Relaxed structures from a DFT study of interstitial C at the threading edge (a-type) dislocation in AlN (P63mc)

They can include metastable forms and reference structures, such as a clean host or a free molecule. Learned potentials proposed many of the starting structures, and made any amorphous part.

The defect in the perfect supercell (Al336CN336, charge +1, net moment 1 μB), relaxed in r2SCAN:
673
Lattice="17.088 -18.8346 0 20.1949 18.8346 0 0 0 9.9566" pbc="T T T"
C 17.085 -17.349 1.196
N 21.747 -14.352 1.883
N 15.543 -14.348 1.887
N 18.632 -14.348 1.887
N 10.87 -11.66 1.88
N 13.971 -11.653 1.879
N 17.087 -11.656 1.883
N 20.204 -11.653 1.88
N 23.305 -11.659 1.88
N 9.318 -8.969 1.879
N 12.423 -8.966 1.879
N 15.533 -8.967 1.88
N 18.642 -8.967 1.88
N 21.751 -8.965 1.879
N 24.856 -8.968 1.879
N 7.766 -6.28 1.88
N 10.872 -6.277 1.879
N 13.98 -6.277 1.879
N 17.087 -6.277 1.879
N 20.195 -6.277 1.878
N 23.302 -6.277 1.878
N 26.408 -6.278 1.878
N 29.514 -6.28 1.879
N 6.214 -3.59 1.882
N 9.321 -3.587 1.88
N 12.427 -3.587 1.879
N 15.534 -3.587 1.878
N 18.641 -3.587 1.878
N 21.748 -3.587 1.878
N 24.854 -3.587 1.878
N 27.96 -3.588 1.879
N 31.066 -3.591 1.881
N 1.569 -0.909 1.905
N 4.665 -0.901 1.885
N 7.77 -0.897 1.881
N 10.875 -0.897 1.879
N 13.981 -0.897 1.878
N 17.088 -0.897 1.877
N 20.194 -0.897 1.877
N 23.3 -0.897 1.878
N 26.406 -0.897 1.879
N 29.511 -0.897 1.88
N 32.616 -0.901 1.883
N 35.712 -0.91 1.903
N 3.094 1.779 1.891
N 6.223 1.798 1.88
N 9.325 1.795 1.879
N 12.43 1.794 1.878
N 15.535 1.794 1.878
N 18.641 1.793 1.877
N 21.746 1.794 1.877
N 24.852 1.794 1.878
N 27.956 1.795 1.879
N 31.058 1.798 1.879
N 34.187 1.779 1.889
N 7.769 4.486 1.88
N 10.876 4.485 1.879
N 13.982 4.484 1.878
N 17.088 4.484 1.878
N 20.194 4.484 1.878
N 23.299 4.484 1.878
N 26.405 4.485 1.879
N 29.512 4.486 1.88
N 32.623 4.482 1.882
N 9.322 7.176 1.879
N 12.428 7.174 1.878
N 15.534 7.174 1.878
N 18.641 7.173 1.878
N 21.747 7.173 1.879
N 24.853 7.174 1.879
N 27.959 7.175 1.879
N 10.874 9.865 1.879
N 13.98 9.863 1.879
N 17.087 9.863 1.879
N 20.194 9.863 1.88
N 23.3 9.863 1.88
N 26.407 9.863 1.879
N 15.532 12.549 1.88
N 24.856 12.55 1.881
N 18.641 12.551 1.882
N 21.747 12.552 1.882
N 17.083 15.23 1.882
N 20.194 15.242 1.885
N 23.305 15.23 1.883
N 17.089 -16.98 2.4
Al 13.974 -15.243 2.469
Al 20.201 -15.243 2.47
Al 12.419 -12.552 2.471
Al 21.756 -12.551 2.471
Al 15.521 -12.526 2.465
Al 18.655 -12.526 2.465
Al 10.87 -9.863 2.469
Al 13.975 -9.854 2.469
Al 17.088 -9.854 2.471
Al 20.2 -9.854 2.469
Al 23.305 -9.862 2.469
Al 26.41 -9.865 2.468
Al 9.321 -7.175 2.469
Al 12.426 -7.17 2.469
Al 15.534 -7.169 2.469
Al 18.642 -7.169 2.468
Al 21.75 -7.169 2.468
Al 24.855 -7.173 2.468
Al 27.96 -7.177 2.468
Al 4.669 -4.498 2.472
Al 7.771 -4.488 2.47
Al 10.876 -4.483 2.469
Al 13.982 -4.482 2.468
Al 17.088 -4.481 2.467
Al 20.194 -4.482 2.467
Al 23.3 -4.482 2.467
Al 26.405 -4.485 2.468
Al 29.509 -4.489 2.469
Al 3.135 -1.83 2.473
Al 6.226 -1.8 2.473
Al 9.327 -1.795 2.469
Al 12.431 -1.793 2.468
Al 15.535 -1.793 2.467
Al 18.641 -1.793 2.467
Al 21.746 -1.793 2.467
Al 24.851 -1.794 2.467
Al 27.954 -1.796 2.469
Al 31.055 -1.801 2.472
Al 34.146 -1.831 2.471
Al 4.693 0.891 2.465
Al 7.78 0.896 2.47
Al 10.881 0.897 2.468
Al 13.984 0.897 2.467
Al 17.088 0.897 2.467
Al 20.193 0.897 2.467
Al 23.297 0.896 2.467
Al 26.401 0.896 2.468
Al 29.501 0.895 2.469
Al 32.588 0.891 2.463
Al 6.223 3.592 2.471
Al 9.327 3.589 2.469
Al 12.431 3.587 2.468
Al 15.535 3.587 2.467
Al 18.641 3.586 2.467
Al 21.746 3.586 2.467
Al 24.85 3.587 2.468
Al 27.955 3.588 2.468
Al 31.058 3.591 2.471
Al 7.773 6.281 2.469
Al 10.877 6.278 2.468
Al 13.982 6.277 2.468
Al 17.087 6.276 2.468
Al 20.193 6.276 2.468
Al 23.299 6.276 2.468
Al 26.404 6.278 2.468
Al 29.509 6.28 2.469
Al 12.427 8.966 2.468
Al 15.533 8.965 2.468
Al 18.64 8.964 2.469
Al 21.747 8.964 2.469
Al 24.854 8.966 2.469
Al 27.96 8.968 2.469
Al 13.976 11.653 2.469
Al 17.085 11.652 2.47
Al 20.194 11.651 2.471
Al 23.302 11.653 2.47
Al 26.411 11.654 2.47
Al 15.524 14.335 2.471
Al 18.638 14.337 2.473
Al 21.749 14.337 2.474
Al 20.194 17.021 2.475
Al 17.088 -15.064 2.614
Al 1.711 0.787 2.623
Al 35.57 0.786 2.62
N 13.975 -15.242 4.364
N 20.2 -15.242 4.366
N 12.424 -12.553 4.37
N 21.75 -12.552 4.37
N 15.529 -12.543 4.364
N 18.646 -12.543 4.364
N 10.873 -9.864 4.368
N 13.978 -9.859 4.368
N 17.087 -9.861 4.371
N 20.197 -9.858 4.368
N 23.302 -9.864 4.368
N 26.408 -9.866 4.368
N 9.321 -7.175 4.368
N 12.426 -7.172 4.368
N 15.534 -7.172 4.368
N 18.641 -7.172 4.368
N 21.749 -7.172 4.367
N 24.854 -7.174 4.367
N 27.96 -7.176 4.368
N 4.665 -4.491 4.371
N 7.769 -4.486 4.37
N 10.875 -4.484 4.368
N 13.981 -4.483 4.367
N 17.088 -4.483 4.367
N 20.194 -4.483 4.367
N 23.301 -4.483 4.367
N 26.406 -4.485 4.367
N 29.512 -4.487 4.369
N 3.118 -1.806 4.37
N 6.218 -1.796 4.373
N 9.323 -1.795 4.369
N 12.429 -1.794 4.367
N 15.535 -1.794 4.367
N 18.641 -1.793 4.367
N 21.747 -1.793 4.367
N 24.852 -1.794 4.367
N 27.958 -1.795 4.368
N 31.063 -1.797 4.372
N 34.163 -1.806 4.369
N 4.674 0.894 4.363
N 7.775 0.895 4.369
N 10.878 0.896 4.368
N 13.982 0.897 4.367
N 17.088 0.897 4.367
N 20.193 0.897 4.367
N 23.299 0.897 4.367
N 26.404 0.896 4.367
N 29.507 0.895 4.368
N 32.608 0.894 4.361
N 6.218 3.588 4.371
N 9.323 3.587 4.368
N 12.429 3.587 4.367
N 15.535 3.587 4.367
N 18.641 3.587 4.367
N 21.747 3.587 4.367
N 24.852 3.587 4.367
N 27.958 3.587 4.368
N 31.064 3.587 4.37
N 7.769 6.279 4.369
N 10.874 6.278 4.368
N 13.981 6.277 4.367
N 17.087 6.277 4.367
N 20.194 6.277 4.367
N 23.3 6.277 4.368
N 26.407 6.278 4.368
N 29.513 6.279 4.369
N 12.426 8.967 4.368
N 15.533 8.967 4.368
N 18.64 8.967 4.368
N 21.747 8.967 4.369
N 24.854 8.967 4.368
N 27.961 8.968 4.368
N 13.978 11.656 4.369
N 17.086 11.657 4.37
N 20.194 11.657 4.371
N 23.302 11.657 4.37
N 26.41 11.657 4.369
N 15.528 14.344 4.37
N 18.638 14.346 4.374
N 21.75 14.346 4.374
N 20.194 17.032 4.37
N 17.087 -15.204 4.484
N 1.585 0.88 4.479
N 35.698 0.881 4.475
Al 17.088 -17.036 4.995
Al 15.494 -14.313 4.983
Al 18.681 -14.313 4.984
Al 21.764 -14.34 4.961
Al 10.866 -11.654 4.959
Al 23.309 -11.653 4.959
Al 13.971 -11.644 4.96
Al 17.088 -11.648 4.96
Al 20.204 -11.643 4.96
Al 9.317 -8.967 4.958
Al 12.422 -8.962 4.958
Al 15.532 -8.961 4.959
Al 18.643 -8.961 4.959
Al 21.753 -8.961 4.958
Al 24.858 -8.966 4.957
Al 7.768 -6.28 4.959
Al 10.873 -6.276 4.958
Al 13.98 -6.274 4.957
Al 17.088 -6.274 4.957
Al 20.196 -6.274 4.957
Al 23.303 -6.275 4.957
Al 26.407 -6.278 4.957
Al 29.512 -6.282 4.958
Al 6.219 -3.593 4.961
Al 9.324 -3.588 4.958
Al 12.429 -3.586 4.957
Al 15.535 -3.585 4.957
Al 18.641 -3.585 4.956
Al 21.747 -3.586 4.956
Al 24.853 -3.587 4.957
Al 27.957 -3.59 4.958
Al 31.061 -3.594 4.96
Al 1.563 -0.953 4.984
Al 35.718 -0.954 4.982
Al 4.671 -0.902 4.964
Al 7.775 -0.899 4.96
Al 10.879 -0.897 4.958
Al 13.983 -0.896 4.957
Al 17.088 -0.896 4.956
Al 20.194 -0.896 4.956
Al 23.299 -0.897 4.956
Al 26.403 -0.897 4.957
Al 29.506 -0.899 4.959
Al 32.61 -0.903 4.963
Al 3.161 1.815 4.979
Al 6.233 1.795 4.96
Al 9.33 1.795 4.958
Al 12.432 1.794 4.957
Al 15.536 1.794 4.956
Al 18.641 1.793 4.956
Al 21.745 1.793 4.956
Al 24.849 1.793 4.957
Al 27.951 1.794 4.958
Al 31.049 1.794 4.959
Al 34.12 1.815 4.977
Al 7.776 4.488 4.959
Al 10.879 4.485 4.957
Al 13.983 4.484 4.957
Al 17.088 4.483 4.956
Al 20.193 4.483 4.957
Al 23.298 4.483 4.957
Al 26.402 4.484 4.957
Al 29.505 4.487 4.959
Al 32.606 4.494 4.96
Al 9.325 7.177 4.958
Al 12.429 7.174 4.957
Al 15.534 7.172 4.957
Al 18.64 7.172 4.957
Al 21.746 7.172 4.957
Al 24.852 7.173 4.957
Al 27.957 7.176 4.958
Al 10.874 9.865 4.957
Al 13.979 9.861 4.958
Al 17.086 9.86 4.958
Al 20.193 9.86 4.959
Al 23.301 9.861 4.959
Al 26.407 9.863 4.958
Al 15.529 12.547 4.96
Al 18.639 12.546 4.961
Al 21.749 12.546 4.961
Al 24.858 12.548 4.96
Al 17.077 15.229 4.965
Al 20.194 15.227 4.966
Al 23.31 15.229 4.965
N 34.127 1.815 6.848
N 17.086 -17.04 6.95
N 15.495 -14.322 6.858
N 18.679 -14.321 6.858
N 21.759 -14.344 6.861
N 10.868 -11.656 6.858
N 17.087 -11.659 6.862
N 23.306 -11.656 6.858
N 13.973 -11.649 6.86
N 20.202 -11.649 6.86
N 9.318 -8.968 6.858
N 12.423 -8.964 6.858
N 15.533 -8.966 6.858
N 18.642 -8.966 6.858
N 21.752 -8.964 6.857
N 24.857 -8.967 6.857
N 7.766 -6.279 6.858
N 10.872 -6.277 6.857
N 13.98 -6.277 6.857
N 17.087 -6.277 6.857
N 20.195 -6.277 6.857
N 23.303 -6.276 6.857
N 26.409 -6.278 6.857
N 29.514 -6.28 6.858
N 6.214 -3.589 6.86
N 9.321 -3.587 6.858
N 12.427 -3.587 6.857
N 15.534 -3.587 6.856
N 18.641 -3.587 6.856
N 21.748 -3.587 6.856
N 24.854 -3.587 6.856
N 27.96 -3.588 6.857
N 31.066 -3.59 6.86
N 1.558 -0.941 6.856
N 4.66 -0.896 6.865
N 7.769 -0.897 6.86
N 10.875 -0.897 6.857
N 13.982 -0.897 6.856
N 17.088 -0.897 6.856
N 20.194 -0.897 6.856
N 23.3 -0.897 6.856
N 26.406 -0.897 6.857
N 29.511 -0.897 6.859
N 32.621 -0.897 6.864
N 35.722 -0.941 6.854
N 3.154 1.815 6.851
N 6.227 1.795 6.86
N 9.327 1.795 6.858
N 12.43 1.794 6.856
N 15.535 1.794 6.856
N 18.641 1.793 6.856
N 21.746 1.794 6.856
N 24.851 1.794 6.856
N 27.954 1.794 6.857
N 31.054 1.795 6.859
N 7.773 4.487 6.858
N 10.877 4.485 6.857
N 13.982 4.484 6.856
N 17.088 4.484 6.856
N 20.194 4.484 6.856
N 23.299 4.484 6.856
N 26.404 4.485 6.857
N 29.508 4.486 6.858
N 32.611 4.491 6.861
N 9.323 7.176 6.857
N 12.428 7.174 6.857
N 15.534 7.174 6.857
N 18.641 7.174 6.857
N 21.747 7.174 6.857
N 24.853 7.174 6.857
N 27.958 7.175 6.857
N 10.875 9.866 6.857
N 13.98 9.863 6.857
N 17.087 9.863 6.858
N 20.194 9.863 6.858
N 23.3 9.863 6.858
N 26.407 9.864 6.858
N 15.532 12.551 6.859
N 18.64 12.552 6.86
N 21.748 12.552 6.861
N 24.856 12.551 6.86
N 17.082 15.236 6.864
N 20.194 15.239 6.867
N 23.306 15.237 6.864
Al 35.64 0.853 7.348
Al 17.087 -15.151 7.362
Al 12.417 -12.547 7.449
Al 21.758 -12.546 7.449
Al 10.87 -9.861 7.448
Al 13.975 -9.853 7.449
Al 17.088 -9.855 7.448
Al 20.2 -9.853 7.449
Al 23.306 -9.86 7.447
Al 26.41 -9.864 7.447
Al 9.32 -7.174 7.447
Al 12.426 -7.17 7.447
Al 15.534 -7.169 7.447
Al 18.642 -7.169 7.447
Al 21.75 -7.169 7.447
Al 24.855 -7.173 7.446
Al 27.96 -7.176 7.447
Al 7.771 -4.487 7.448
Al 10.876 -4.483 7.447
Al 13.982 -4.482 7.446
Al 17.088 -4.481 7.446
Al 20.194 -4.481 7.446
Al 23.3 -4.482 7.446
Al 26.405 -4.485 7.446
Al 29.51 -4.488 7.448
Al 6.222 -1.798 7.45
Al 9.326 -1.795 7.448
Al 12.431 -1.793 7.446
Al 15.536 -1.793 7.446
Al 18.641 -1.792 7.445
Al 21.746 -1.793 7.445
Al 24.851 -1.794 7.446
Al 27.955 -1.796 7.447
Al 31.058 -1.799 7.449
Al 1.639 0.854 7.351
Al 7.782 0.896 7.449
Al 10.881 0.897 7.447
Al 13.984 0.897 7.446
Al 17.088 0.897 7.445
Al 20.193 0.897 7.445
Al 23.297 0.896 7.446
Al 26.4 0.896 7.446
Al 29.499 0.895 7.448
Al 6.227 3.591 7.449
Al 9.328 3.589 7.447
Al 12.431 3.587 7.446
Al 15.536 3.587 7.446
Al 18.641 3.586 7.445
Al 21.745 3.586 7.446
Al 24.85 3.587 7.446
Al 27.953 3.588 7.447
Al 31.055 3.591 7.448
Al 7.773 6.282 7.447
Al 10.877 6.278 7.446
Al 13.982 6.277 7.446
Al 17.087 6.276 7.446
Al 20.193 6.276 7.446
Al 23.299 6.276 7.446
Al 26.404 6.278 7.447
Al 29.508 6.281 7.447
Al 12.427 8.967 7.446
Al 15.533 8.965 7.447
Al 18.64 8.964 7.447
Al 21.747 8.965 7.447
Al 24.853 8.966 7.447
Al 27.96 8.968 7.447
Al 13.977 11.654 7.448
Al 17.085 11.653 7.449
Al 20.194 11.652 7.449
Al 23.302 11.653 7.449
Al 26.41 11.655 7.448
Al 13.958 -15.234 7.461
Al 20.217 -15.233 7.463
Al 15.522 -12.529 7.46
Al 18.653 -12.529 7.46
Al 4.667 -4.495 7.451
Al 3.122 -1.815 7.465
Al 34.159 -1.816 7.463
Al 4.691 0.895 7.46
Al 32.59 0.895 7.459
Al 15.525 14.339 7.451
Al 18.637 14.338 7.453
Al 21.75 14.339 7.453
Al 20.194 17.022 7.467
N 17.087 -15.18 9.241
N 1.635 0.868 9.222
N 35.642 0.865 9.217
Al 17.084 -17.047 9.296
N 12.424 -12.556 9.349
N 21.75 -12.555 9.349
N 10.873 -9.865 9.347
N 13.978 -9.861 9.348
N 17.087 -9.862 9.348
N 20.196 -9.861 9.348
N 23.302 -9.864 9.347
N 26.408 -9.866 9.346
N 9.321 -7.175 9.347
N 12.427 -7.173 9.347
N 15.534 -7.173 9.347
N 18.641 -7.173 9.346
N 21.748 -7.172 9.346
N 24.854 -7.174 9.346
N 27.96 -7.176 9.346
N 7.768 -4.486 9.348
N 10.874 -4.484 9.347
N 13.981 -4.483 9.346
N 17.088 -4.483 9.345
N 20.194 -4.483 9.345
N 23.301 -4.484 9.345
N 26.406 -4.485 9.346
N 29.512 -4.486 9.347
N 6.217 -1.796 9.349
N 9.323 -1.794 9.347
N 12.429 -1.794 9.346
N 15.535 -1.794 9.345
N 18.641 -1.794 9.345
N 21.747 -1.794 9.345
N 24.853 -1.794 9.345
N 27.958 -1.795 9.347
N 31.063 -1.797 9.348
N 7.774 0.896 9.348
N 10.878 0.896 9.346
N 13.982 0.897 9.345
N 17.088 0.897 9.345
N 20.193 0.897 9.345
N 23.299 0.897 9.345
N 26.404 0.896 9.346
N 29.507 0.896 9.348
N 6.216 3.589 9.349
N 9.323 3.588 9.347
N 12.429 3.587 9.346
N 15.535 3.587 9.345
N 18.641 3.587 9.345
N 21.747 3.587 9.345
N 24.853 3.587 9.346
N 27.959 3.588 9.347
N 31.065 3.589 9.348
N 7.769 6.279 9.347
N 10.875 6.278 9.346
N 13.981 6.277 9.346
N 17.087 6.277 9.345
N 20.194 6.277 9.346
N 23.3 6.278 9.346
N 26.406 6.278 9.346
N 29.513 6.279 9.347
N 12.426 8.968 9.346
N 15.533 8.968 9.346
N 18.64 8.967 9.347
N 21.747 8.968 9.347
N 24.854 8.968 9.347
N 27.961 8.968 9.347
N 13.978 11.657 9.347
N 17.087 11.658 9.348
N 20.194 11.658 9.349
N 23.301 11.658 9.349
N 26.409 11.657 9.348
N 15.53 14.346 9.35
N 13.981 -15.248 9.362
N 20.194 -15.248 9.363
N 15.529 -12.549 9.359
N 18.645 -12.549 9.359
N 4.662 -4.488 9.35
N 3.108 -1.799 9.364
N 34.173 -1.8 9.362
N 4.674 0.897 9.36
N 32.606 0.896 9.358
N 18.641 14.35 9.352
N 21.746 14.35 9.352
N 20.194 17.053 9.368
Al 15.542 -14.348 9.925
Al 18.633 -14.347 9.925
Al 21.757 -14.345 9.94
Al 10.867 -11.656 9.937
Al 23.308 -11.655 9.937
Al 13.971 -11.65 9.937
Al 17.087 -11.648 9.938
Al 20.204 -11.649 9.937
Al 9.318 -8.968 9.936
Al 12.423 -8.963 9.936
Al 15.532 -8.962 9.936
Al 18.643 -8.962 9.936
Al 21.752 -8.962 9.936
Al 24.858 -8.966 9.936
Al 7.768 -6.28 9.937
Al 10.873 -6.276 9.936
Al 13.98 -6.275 9.936
Al 17.088 -6.274 9.935
Al 20.195 -6.274 9.935
Al 23.302 -6.275 9.935
Al 26.408 -6.278 9.935
Al 29.513 -6.282 9.936
Al 6.218 -3.592 9.938
Al 9.323 -3.588 9.937
Al 12.429 -3.586 9.935
Al 15.535 -3.586 9.935
Al 18.641 -3.585 9.935
Al 21.747 -3.586 9.935
Al 24.853 -3.587 9.935
Al 27.958 -3.59 9.936
Al 31.063 -3.593 9.938
Al 1.557 -0.881 9.937
Al 4.67 -0.903 9.94
Al 7.774 -0.898 9.937
Al 10.878 -0.897 9.936
Al 13.983 -0.896 9.935
Al 17.088 -0.896 9.934
Al 20.194 -0.896 9.934
Al 23.299 -0.897 9.935
Al 26.403 -0.897 9.935
Al 29.507 -0.899 9.936
Al 32.611 -0.904 9.938
Al 35.723 -0.881 9.935
Al 3.114 1.788 9.923
Al 6.23 1.798 9.938
Al 9.33 1.795 9.936
Al 12.432 1.794 9.935
Al 15.536 1.794 9.935
Al 18.641 1.793 9.934
Al 21.745 1.794 9.935
Al 24.849 1.794 9.935
Al 27.951 1.794 9.936
Al 31.05 1.797 9.937
Al 34.166 1.786 9.921
Al 7.775 4.488 9.937
Al 10.879 4.485 9.936
Al 13.983 4.484 9.935
Al 17.088 4.483 9.935
Al 20.193 4.483 9.935
Al 23.298 4.484 9.935
Al 26.403 4.485 9.936
Al 29.507 4.487 9.936
Al 32.613 4.489 9.939
Al 9.325 7.177 9.936
Al 12.429 7.174 9.935
Al 15.534 7.173 9.935
Al 18.64 7.172 9.935
Al 21.746 7.172 9.936
Al 24.852 7.173 9.936
Al 27.957 7.176 9.936
Al 10.874 9.865 9.935
Al 13.98 9.862 9.936
Al 17.087 9.861 9.936
Al 20.193 9.861 9.937
Al 23.3 9.862 9.937
Al 26.407 9.863 9.936
Al 15.53 12.549 9.937
Al 18.64 12.549 9.938
Al 21.747 12.55 9.939
Al 24.857 12.55 9.938
Al 17.082 15.235 9.939
Al 20.194 15.242 9.942
Al 23.305 15.236 9.94
